Q: What does r²SCAN give for hexagonal LiEuAs (space group P6̄m2, no. 187)?
A: The net spin moment is 2.33 μ_B/atom.

Q: What does optB86b-vdW give for trigonal Bi₄CdSe₇ (space group P3̄m1, no. 164)?
A: The ΔHf is -0.41 eV per atom.

Q: What does r2SCAN+U give for monoclinic NdMnReO₆ (space group P2₁, no. 4) (remark: 4f moments left out)?
A: The largest atomic magnetic moment is 4.08 μ_B, the volume magnetization μ0M is 0.00 T and the lowest energy among non-FM spin configurations, referenced to FM is -13 meV per magnetic atom.

Q: What does r2SCAN+rVV10 give for cubic CsTlPdF₆ (space group F4̄3m, no. 216)?
A: The mean atomic volume is 18.0 A^3/atom.

Task: estimate the HSE result for BeB2O4 (space group P31).
Answer: ΔHf -2.61 eV per atom

Task: estimate the r²SCAN result for tetragonal Ti₄H₃ (space group P4̄m2, no. 115).
Answer: mean atomic volume 11.1 A^3/atom

Task: estimate the r2SCAN+rVV10 result for rhombohedral CdPO₃F (space group R3̄, no. 148).
Answer: density 4.33 g/cm^3, energy above the lowest-energy combination of other phases 54 meV/atom and cohesion energy 4.62 eV per atom

Q: What does a test of r2SCAN+U+rVV10's magnetic order (no splitting calculated) give for tetragonal KVBr₂F₂ (space group P4/mmm, no. 123)?
A: The average altermagnetic splitting ⟨ΔE⟩ from HSE06 is 0.000 eV.

Q: What does r2SCAN+rVV10 give for Li2ScInBr6 (space group P-3)?
A: The density is 3.89 g/cm^3, the energy above the lowest-energy combination of other phases is 33 meV/atom and the cohesion energy is 3.49 eV per atom.

Q: What does r²SCAN give for Ti6InPb (space group Fm-3m)?
A: The mean atomic volume is 18.9 A^3/atom.

Q: What does r²SCAN give for CoMnVN3 (space group Cm)?
A: The mean atomic volume is 11.2 A^3/atom.

Task: estimate the r²SCAN result for LuZn2 (space group Imma).
Answer: ΔHf -0.42 eV per atom